First-principles data

- amorphous Ga2O3, reaction Ga-O + H2 → Ga-H + H-O of one molecule with one Ga-O bond, at one 1.84 Å bond picked as typical, with the attacked Ga bonded to 5 O, and the leaving O to 3 Ga at angles of 99° and 129° to the bond, before the molecule comes: r²SCAN+rVV10 (remark: a learned potential made the glass) atoms-in-molecules (AIM) charge on the Ga undergoing attack 1.94 e, q<sub>Bader</sub>(leaving O) -1.28 e
- single quintuple layer of AlInTe<sub>3</sub> in the α-In<sub>2</sub>Se<sub>3</sub> type with Te-Al-Te-In-Te atomic sheets from the bottom, relaxed from a polar start, fourfold metal below and sixfold above: PBEsol (remark: not checked against measurements; another form is lower than the polar one) calculated bandgap energy 0.6 eV
- amorphous Al2O3 between TaN(001) electrodes with 4.8 more O per nm², O atom (bonded to 1 Si at 1.69 Å, 1 Al at 1.84 Å and 1 Ta at 2.23 Å; bonded to the added Si; 2.1 Å into the amorphous Al2O3 from the electrode's outer plane) at Si on Al's site (2.9 Å into the amorphous Al2O3 from the electrode's outer plane) in a stack: PBEsol ΔSCF on r²SCAN geometries (remark: atoms' shifts narrowly missed their lab check; one small model of the interface; the stack has a lower, rebuilt form) O 1s CLS vs. the same atom with the defect absent 0.86 eV, initial-state contribution to the O 1s core-level shift relative to the same atom without the defect 0.67 eV, core-hole screening contribution to the O 1s shift with respect to the same atom in the absence of the defect 0.19 eV
- monoclinic hafnium oxide, La-for-Hf substitution neighboring an interstitial Li atom (La<sub>Hf</sub>–Li<sub>i</sub>), charge 0, atom: O with 1 Li at 1.97 Å, 2 Hf at 2.00 to 2.09 Å, 1 La at 2.28 Å and 1 O at 2.56 Å, 2.0 Å from the defect: PBEsol ΔSCF on r²SCAN geometries (remark: such values missed their lab check) oxygen 1s core-electron binding energy minus its value at the same site in the defect-free lattice -0.05 eV, O 1s XPS chemical shift vs. the mean of all oxygen sites in the defect-free crystal -0.28 eV
- Hf<sub>2</sub>Si<sub>2</sub>O<sub>5</sub>N<sub>2</sub> in the amorphous state, one H2O molecule, at one cell's bottleneck, in a ring of 2 Hf, 4 Si, 1 N and 5 O atoms, centred 1.72 Å from the nearest atom of the undisturbed glass, closest contact H to O 1.38 Å, at the transition state: r²SCAN+rVV10 (remark: a learned potential made the glass; for the intact gas, which may also react with the glass) molecular Bader charge -0.01 e, internuclear distance of the longest bond in the molecule 0.988 Å, maximum atomic displacement of the glass 0.62 Å, ΔE<sub>strain</sub> of the amorphous host 1.58 eV
- unbroken Si-O bond near the HfO<sub>2</sub>/SiO<sub>2</sub>/Si<sub>0.75</sub>Ge<sub>0.25</sub>(001) interface (Si<sub>0.75</sub>Ge<sub>0.25</sub> strained to Si), 1.7 Å into the amorphous SiO2 from interface 1, the upper (001) face of Si0.75Ge0.25 against SiO2, total charge 0, reaction: among the atoms of Si-O + H2, a step that breaks Hf-H and H-H and forms O-H and Si-H: r2SCAN (remark: one path at one site in one model; not checked against measurements) initial-state energy relative to the isolated neutral site and gas-phase H<sub>2</sub> -0.26 eV, ΔE<sub>FS</sub> vs. neutral site + H<sub>2</sub>(g) 1.77 eV
- Y,Ta-codoped polar orthorhombic Hf<sub>0.5</sub>Zr<sub>0.5</sub>O<sub>2</sub> (Pca2₁) with 6.25% Y and 6.25% Ta on the cation sites, clamped to the polar phase's (001) plane at +2% biaxial strain, in its own lowest orientation, one quasi-random Hf14Zr14Y2Ta2O64 cell: PBEsol (remark: not checked against measurements) relative energy (polar Pca2_1 film = 0) -10.7 meV per formula unit
- isolated slab with 8 metal-atom layers built from bulk P21/c ZrO<sub>2</sub> in the (101) orientation, with 3 H2O taken up on each face per 42 Å² cell: r²SCAN+rVV10 (remark: not checked against measurements) effective coordination number in cation layer 1 from the surface, averaged over both faces 6.2, effective coordination number in cation layer 2 from the surface, averaged over both faces 6.6, effective coordination number in cation layer 3 from the surface, averaged over both faces 6.6, effective coordination number in cation layer 4 from the surface, averaged over both faces 6.6
- amorphous InZnO_x (In/Zn = 5/1), In atom (neighbours O at 2.10, 2.16, 2.19 and 2.20 Å; nearest metal In at 3.16 Å; 1.99 Å from the defect) with the most spin in its sphere at an O vacancy with one H 2.6 Å away (charge 0; as H on metal; the missing O was bonded to 3 In; the metals nearest to the vacant site are In at 2.0 Å, In at 2.1 Å, In at 2.3 Å, Zn at 3.3 Å and Zn at 3.3 Å): LAK on r²SCAN geometries (remark: a learned potential made the glass; it may ionize in a larger cell; this form is never the stable one in HSE06) site-projected s spin magnetisation (PAW sphere) 0.120 electrons, p-projected spin density integrated over the atomic PAW sphere 0.079 electrons, n<sub>d</sub>↑ − n<sub>d</sub>↓ in the atom's PAW sphere 0.000 electrons
- α-alumina (R-3c), La-for-Al substitution neighboring a Mg-for-Al substitution (La<sub>Al</sub>–Mg<sub>Al</sub>), charge 0, spin 1/2, about C1 symmetry, nucleus: Mg with 6 O at 1.89 to 2.27 Å, part of the defect, 2.27 Å from the atom with the most spin: DD-PBE0 on HSE06 geometries (remark: the isotropic part lacks core polarization) isotropic HFCC of magnesium-25 3.36 MHz, b(²⁵Mg) = (A∥ − a)/2 0.12 MHz
- gaseous NbCl3, name: niobium trichloride: binary-encounter-Bethe (BEB) theory on G0W0 levels//ωB97X-D3(BJ) (remark: not checked against measurements) total ionization cross section at an incident electron energy of 70 eV 15.2 Å², total ionization cross section at an incident electron energy of 100 eV 14.5 Å², total ionization cross section at an incident electron energy of 200 eV 11.2 Å², total ionization cross section at an incident electron energy of 500 eV 6.43 Å², total ionization cross section at an incident electron energy of 1000 eV 3.86 Å²
- interstitial F in amorphous Ga-Zn-O with an Ga/Zn atomic ratio of 1/2, at a site where it rests at charge -1 as a fluoride ion, with F bonded to Zn at 2.00 Å, Zn at 2.15 Å, Zn at 2.24 Å, Fermi level at the conduction band minimum, against ½F2: DD-PBE0 (remark: a learned potential made the glass; not checked against measurements; one site in one model) ΔE<sub>f</sub> (charge -1) -4.58 eV